{"compound": "pair of neutral Br atoms in vacuum", "system": "lowest electronic state found, relative to the separate atoms", "method": "scalar-relativistic CCSD(T)", "remark": "not checked against measurements", "interaction energy (1.2 Å apart) [eV]": 67.35, "interaction energy (1.3 Å apart) [eV]": 43.66, "interaction energy (1.4 Å apart) [eV]": 27.63, "interaction energy (1.5 Å apart) [eV]": 16.88, "interaction energy (1.6 Å apart) [eV]": 9.744, "interaction energy (1.8 Å apart) [eV]": 2.009}
{"compound": "amorphous SiO2 with 4.1 OH per 100 Å² of surface", "system": "dicarbonyl(cyclopentadienyl)cobalt adsorbed, 1.45 nm² cell", "method": "r²SCAN+rVV10", "remark": "one patch of a glass that a learned potential made; the slab has a lower form", "shortest distance from the molecule's O to the surface's H [Å]": 2.02, "net Bader charge of the adsorbed molecule [e]": 0.07}
{"compound": "H2O adsorbed on the clean ZrN(100) surface", "system": "coverage 0.73 per nm², intact", "method": "r²SCAN+rVV10", "remark": "the program warned about an electronic state", "deformation energy of the surface [eV]": 0.03, "deformation energy of the adsorbate [eV]": 0.00, "interaction energy of the deformed adsorbate and surface [eV]": -0.84, "nonlocal dispersion term of the adsorption energy [eV]": -0.13, "zero-point energy change on adsorption [eV]": 0.07, "highest harmonic wavenumber of the adsorbate [cm-1]": 3709}
{"compound": "free-standing Hf0.5Zr0.5O2 slab (parent phase: antipolar orthorhombic Pbca, orientation: (100), cation layers: 5)", "system": "indexed on a 10.0 × 5.2 × 5.1 Å cell, Hf and Zr in alternate planes, bare", "method": "r²SCAN+rVV10", "remark": "not checked against measurements", "mean bond length of O bound to 2 cations (at the face with the lower vacuum level) [Å]": 1.98, "mean Bader charge of O bound to 2 cations (at the face with the lower vacuum level) [e]": -1.23, "mean bond length of O bound to 4 cations (at the face with the lower vacuum level) [Å]": 2.22, "mean Bader charge of O bound to 4 cations (at the face with the lower vacuum level) [e]": -1.37}
{"compound": "Mo substituting for Al at the Σ5 (310)[001] symmetric tilt grain boundary in RuAl with the CsCl structure", "system": "one solute atom per 0.84 nm²", "method": "RPBE", "remark": "not checked against measurements", "segregation energy from a substitutional site in bulk RuAl (negative if bound) (most stable site) [eV]": 0.35}
{"compound": "non-crystalline InGaZnO4", "system": "In atom (bonded to 5 O; 2.99 Å from the defect) at interstitial H (charge +1; as a hydroxyl; nearest metals Ga at 2.3 Å, Zn at 2.6 Å, In at 2.8 Å, In at 2.9 Å and In at 3.0 Å)", "method": "LAK on r²SCAN geometries", "remark": "such values missed their lab check, which had only other elements; a learned potential made the glass; includes a lasting rearrangement of the glass", "quadrupole coupling C_Q of ¹¹⁵In [MHz]": 231}
{"compound": "amorphous Ta2O5 with 4.7 OH per 100 Å² of surface", "system": "reaction [C2H3O2]* + MoO2Cl2 → Cl* + [C2H3O2]MoO2Cl* at a full inhibitor layer of acetic acid (bound by AcOH + OH* → C2H3O2* + H2O; 3.9 per nm²), 1.27 nm² cell", "method": "r²SCAN+rVV10", "remark": "not checked against measurements; a lower path may exist; one patch of a glass that a learned potential made; the reference layer relaxed to a lower form; the slab has a lower form; the top may be a constrained point on the way into the layer", "transition-state energy (relative to the separated reactants) [eV]": -0.63}
{"compound": "H_O (one H on an O site) in amorphous In-Ga-Zn oxide with In:Ga:Zn = 4:1:1", "system": "mean over sites", "method": "r²SCAN", "remark": "a learned potential made the glass; not checked against measurements", "reaction energy per H of filling the vacancy from H2 gas (negative if favourable) (charge 0 when empty and +1 when filled, Fermi level at the conduction band minimum) [eV]": -0.82, "reaction energy per H of filling the vacancy from H2 gas (negative if favourable) (charge +2 when empty and +1 when filled, Fermi level at the conduction band minimum) [eV]": 0.24}